Simulation summary

Within r2SCAN0, V substituting for Zr in Zr3TiSe8 (space group R-3m) (1 in 6) (remark: doubtful: the moment doesn't fit the electron count, so bands are partly filled on this k-mesh) is found to have a calculated largest energy gap near the Fermi level of 0.637 eV, a calculated energy of the lowest unoccupied state relative to the highest occupied state of 0.000 eV, a net spin magnetisation per cell of 2 Bohr magnetons and a max. atomic spin moment m_s of 1.908 Bohr magnetons.
Within GGA-PBEsol, HgZn3STe3 (space group P3m1) is found to have a lowest optical phonon frequency at Γ (imaginary shown as negative) of 21.61 1/cm.
Hg substituting for Ga in GaAl5Sb6 (space group R3) (1 in 4) was studied in DFT-LDA (remark: doubtful), where its ΔE_sub equals 0.88 eV.
A neutral silicon-site vacancy (V_Si) in BaCuSi (space group P213, #198) (24 atoms per supercell) was studied in HSE, where its electronic DOS in a window of about ±0.4 eV centered on the Fermi energy equals 0.422 states/eV per atom.
A neutral selenium-site vacancy (V_Se) (site 1 of 5) in ordered TaWS1.5Se2.5 (space group P3m1, #156) (48 atoms per supercell) was studied in optB88-vdW, where its electronic DOS in a window of about ±0.4 eV centered on the Fermi energy equals 0.385 states/eV per atom.
The (100) facet of NbNiSi (space group P4/nmm, #129) (7.1 Å thick film) was studied in DFT-LDA (remark: doubtful: it includes the strain energy of another functional's geometry), where its specific surface energy equals 3.08 J m⁻².
Within r²SCAN, AgZn4 (space group I4/mmm, #139) is found to have an a of 2.761 Å and a c lattice constant of 19.40 Å.
Within vdW-DF, Rh4CuNi3Al4 (space group Amm2, #38) (remark: doubtful: it includes the strain energy of another functional's geometry) is found to have an E_form of -0.26 eV per atom.
Au substituting for Y (site 4 of 4) in Ba3Y4O9 (space group R3) (25% Au) was studied in GGA-PBEsol, where its a equals 5.988 Å.
Sodium at the cadmium position (Na_Cd) in stannite Cu2CdSnS4 (space group I-42m, #121) (1 out of 4) was studied in r²SCAN, where its a equals 5.595 Å, its c lattice constant equals 10.88 Å, its average nearest-neighbor distance at the 4-coordinate dopant site equals 2.613 Å and its relative variation of the volume per atom equals 0.419 %.
The (001) facet of HfTaGe (space group P4/nmm, #129) (7.4 Å thick film) was studied in HSE, where its electronic DOS in a window of about ±0.2 eV centered on the Fermi energy equals 1.105 states/eV per atom.
The (100) facet of TaPd2Cu (space group I4/mmm, #139) (5.8 Å thick film) was studied in r2SCAN+SOC, where its specific surface energy equals 2.37 J m⁻².
Within HSE, the (100) facet of Pt3Cu4 (space group C2/m, #12) (5.2 Å thick film) is found to have a calculated band gap E_g of 0.00 eV.
A neutral C interstitial in Al (space group Fm-3m) (27-atom cell) was studied in r²SCAN, where its greatest distance moved by any host atom equals 0.054 Å.
Within r²SCAN, Hf8Sn (space group I4/mmm, #139) is found to have an electronic DOS in a window of about ±0.2 eV centered on the Fermi energy of 0.926 states/eV per atom.
Bi2ScAlO6 (space group R3, #146) was studied in r²SCAN (remark: doubtful), where its direction-averaged hole mass m_h (harmonic mean) equals 1.917 m₀.
Within DFT-LDA, the (110) facet of Ca5Mg4Y (space group P4/mmm, #123) (5.5 Å thick film) (remark: doubtful: it includes the strain energy of another functional's geometry) is found to have a specific surface energy of 0.74 J m⁻².
A (110) slab of RhPt4 (≈9-Å-thick layer, film plane {210} in the underlying cubic frame, outermost Pt exchanged for Ni) was studied in GGA-PBEsol, where its electronic DOS in a window of about ±0.2 eV centered on the Fermi energy equals 1.957 states/eV per atom, its spin polarization P close to the Fermi level equals -11.90 % and its max. atomic spin moment m_s equals 0.541 Bohr magnetons.
A neutral native nitrogen interstitial (N_i) in Ba5TaN4F2 (space group Amm2, #38) (36 atoms per supercell) was studied in r2SCAN+SOC, where its electronic DOS in a window of about ±0.4 eV centered on the Fermi energy equals 0.000 states/eV per atom.
Within r²SCAN, a (001) film of SrIrIn2 (about 8 Å thick, with Ga for the outermost In) (remark: doubtful) is found to have a vacuum work function of 3.72 eV.
A neutral native arsenic interstitial (As_i) in In6PAs2Sb3 (space group Cm, #8) (24-atom simulation cell, with respect to the elemental phases) was studied in r²SCAN, where its E_form equals 2.20 eV.
The (100) surface of In4PAs3 (space group Pmn21) (8.5 Å film) was studied in r2SCAN+D3(BJ)-ATM+SOC (remark: doubtful: it includes the strain energy of another functional's geometry), where its specific surface energy equals 0.71 J m⁻².
A neutral aluminum-site vacancy (V_Al) in Nb2Mo4IrAl (space group Pm, #6) (32-atom simulation cell, with respect to the elemental phases) was studied in r2SCAN+SOC (remark: doubtful: it includes the strain energy of another functional's geometry), where its E_form equals 3.89 eV.
Within GGA-PBEsol, YPdGe2 (space group C2/m, #12) is found to have an electronic DOS in a window of about ±0.4 eV centered on the Fermi energy of 0.342 states/eV per atom.
The (11-20) surface of Y3C2 (space group R-3m) (7.2 Å film) was studied in vdW-DF3-opt2 (remark: doubtful: it includes the strain energy of another functional's geometry), where its specific surface energy equals 1.50 J m⁻².
Neutral lithium in an interstitial position (Li_i) in Ag2CuInS4 (space group I-4, #82) (32 atoms per supercell) was studied in r²SCAN, where its electronic DOS in a window of about ±0.4 eV centered on the Fermi energy equals 0.590 states/eV per atom.
Within r2SCAN+rVV10, the (110) surface of MnRu2Sn (space group Fm-3m) (4.3 Å film) (remark: not the ground state; doubtful) is found to have an electronic DOS in a window of about ±0.2 eV centered on the Fermi energy of 0.793 states/eV per atom, a spin polarization P close to the Fermi level of 37.76 % and a max. atomic spin moment m_s of 4.058 Bohr magnetons.
Bismuth at the sulfur position (Bi_S) in CuAu-ordered CuInS2 (1 out of 16) was studied in r²SCAN, where its net spin magnetisation per cell equals 1 Bohr magnetons and its max. atomic spin moment m_s equals 0.199 Bohr magnetons.
Within HISS, the (100) facet of Rb2VCl3F (space group Immm, #71) (4.2 Å thick film) (remark: not the ground state) is found to have an E_vac − E_CBM of 1.16 eV.
A neutral fluorine-site vacancy (V_F) in Na3MoO3F3 (space group R3, #146) (30 atoms per supercell) was studied in GGA-PBEsol, where its net spin magnetisation per cell equals 1 Bohr magnetons.
The (010) facet of CrIr5 (space group Cmmm, #65) (5.7 Å thick film) was studied in HSE, where its calculated band gap E_g equals 0.00 eV.
A neutral Cr vacancy (site 2 of 4) in Ta3Cr8Ga (space group P3m1) (36-atom cell, from the pure elements) was studied in MACE-MPA-0 (machine-learned potential), where its E_form equals 1.67 eV.